Task: estimate the r2SCAN result for Be4BN (I41/amd).
Answer: cell volume per atom 7.1 Å^3/atom

Q: What does r2SCAN+U give for CoFe4In3O12 (P6_3/mmc)?
A: The cell volume per atom is 11.5 Å^3/atom.

Task: estimate the r2SCAN+rVV10 result for PtVSbS6 (P-1).
Answer: cell volume per atom 20.5 Å^3/atom

Q: What does r2SCAN give for Pd2In3 (P-3m1)?
A: The cell volume per atom is 20.0 Å^3/atom.